First-principles data

[r2SCAN] TbIrGe (space group Pnma): volume per atom = 18.7 Å³ per atom
[r2SCAN] MgSiO3 (space group P-1): calculated energy band gap = 5.17 eV; vs observed: MgSiO3 (enstatite, Pbca): band gap = 8.8 eV (300 K, normal-incidence specular reflectance)
[r2SCAN] MgZr2H6 (space group R-3m): modulus of rigidity = 66 GPa, E-modulus = 162 GPa
[r2SCAN+DMFT at 600 K with a fixed double counting, paramagnetic] Ti4SnSb (space group I4mm): band gap of the paramagnetic state from DMFT = 0.0 eV, ratio of the DMFT effective mass to the band mass = 1.38, instantaneous local moment (DFT+DMFT) = 1.673 μB, long-time μ_loc (DMFT) = 0.32 μB
[r2SCAN] tetragonal Ag2GaBSe4 (space group I-4): formation energy = -0.33 eV per atom
[r2SCAN+DMFT at 600 K with a fixed double counting] TiFe14Al (space group Cmmm): smaller of the magnetic-ion shares of the valence and conduction band edge states in DMFT, taken as 0 when no gap exists or a wide band sets it = 0.00 %, average long-lived magnetic moment of the Fe atoms from DMFT = 1.50 μB
[r2SCAN] rhombohedral MnRh4Ge2 (manganese rhodium germanide) (space group R-3m), (0001) face: surface energy σ = 1.54 J/m²
[the RPA on a reaction (on r2SCAN's orbitals)] tetragonal Mg3Rh5B2 (magnesium rhodium boride) (space group P4/mbm): reaction energy ΔE_rxn for loss of magnesium as a solid in the random-phase approximation (RPA) = 1.20 eV per Mg atom
[r2SCAN] monoclinic Tb5AsS5 (space group C2/m) (remark: 4f moments left out): magnetization M = 0.00 μ_B/atom
[r2SCAN] monoclinic Na2B12H12 (space group P21/c): magnetization M = 0.00 μ_B/atom
[HSE06 under pressure (with r2SCAN's cells and pressures)] monoclinic Na2CN2 (space group C2/m): volume deformation potential aV of the smallest direct HSE06 gap = -7.46 eV
[r2SCAN] orthorhombic La-Co-In compound La12Co5In (space group Immm): calculated energy band gap = 0.00 eV
[r2SCAN] trigonal PbNb6S8 (lead niobium sulfide) (space group P-3): density ρ = 6.19 g/cc, energy relative to the most stable decomposition products = 10 meV/atom, cohesion energy = 5.54 eV per atom, total DOS at the Fermi energy = 0.15 per eV per atom
[derived from diffusion Monte Carlo on cohesion (with LDA's fixed nodes) and from the RPA on formation and cohesion (on r2SCAN's orbitals)] orthorhombic ordered MgSe0.8S0.2 (space group Immm): RPA underbinding in the cohesive energy = 0.15 eV per atom
[HSE06] tetragonal Cs2CaBr4 (cesium calcium bromide) (space group I4/mmm): calculated smallest direct band-gap energy Eg,dir = 5.73 eV
[BEEF-vdW against the same mixture relaxed again] orthorhombic Pt2HfSi (platinum hafnium silicide) (space group Cmcm), compare: mixture: BEEF-vdW decomposition energy ΔEd (compound minus competing-phase mixture) = 28 meV/atom